Mg₄As₂Te (space group R-3m) by r²SCAN → magnetic moment 0.00 μ_B/atom
Nb2MoGe2 (space group P4/mbm) by r²SCAN → calculated E_gap 0.00 eV
Mg₈AlTe₆Se₃ (space group P1) by HSEsol → calculated E_gap 1.20 eV
Pd₈Au₇In₃ intermetallic (space group Cmmm), (010) facet by r2SCAN+rVV10 → specific surface energy 1.60 J/m²
La₂Th intermetallic (space group P-3m1) by RPA on RPBE's orbitals, for r2SCAN+rVV10's lowest face → surface energy γ (RPA) 0.78 J/m²
Tl3PS4 (space group Pnma) by HSE06 → calculated E_gap 2.63 eV; vs experiment: band gap 2.2 eV (from P K emission and absorption edges, error 0.3 eV, X-ray emission and absorption)
Co₅Ga intermetallic (space group C2/m) by r²SCAN → magnetic moment 1.42 μ_B/atom
(110) Ni₄GeAs surface (space group Pnma), non-spin-polarized by r²SCAN → specific surface energy 1.11 J/m²
zirconium tantalum carbide ZrTaC (space group C2/m) by r²SCAN → average volume per atom 15.4 Å3/atom
NbWC (space group P3m1), (01-11) surface by r²SCAN → specific surface energy 2.30 J/m²
barium lanthanum oxide Ba₆LaO₇ (space group I4/mmm) by SCAN → magnetic moment 0.00 μ_B/atom
KAlSi₂S₆ (space group I4/mcm) by r2SCAN+rVV10 → calculated density 2.04 g/cm3, energy above the lowest-energy combination of other phases 15 meV per atom, E_coh 4.36 eV/atom
(0001) Ti₂V₄Ge₃C₄ surface (space group P-6m2) by r²SCAN → specific surface energy 1.15 J/m²
SnGe25Si14 (space group P-4), (100) surface by r²SCAN → specific surface energy 1.23 J/m²
tantalum tungsten boride TaWB₂ (space group P2₁/m), (210) facet by r²SCAN (remark: on (210), next to Ta, at a higher saddle than the lowest, with the bond at 1.24 Å) → energy of the N₂ dissociation transition state with the r2SCAN functional 0.64 eV
cadmium manganese telluride CdMnTe₂ (space group P-4m2) by r2SCAN+rVV10 → largest site-resolved magnetic moment 4.34 μ_B, magnetization 0.00 T, energy gain of the FM state over the most stable alternative spin configuration -63 meV per magnetic atom